crystal  case  method  remark  I-Ga distance in the product between the atoms that were meant to bond [Å]
fluorinated β-Ga₂O₃(010) with 11.6 F/nm²  ligand transfer F* + HI → I* + HF, which hands I to a top Ga atom (originally bonded to 3 F and 2 O), 1.37 nm² cell  r²SCAN+rVV10  the ligand ends on another atom; the surface is metastable, as it has a lower form  3.59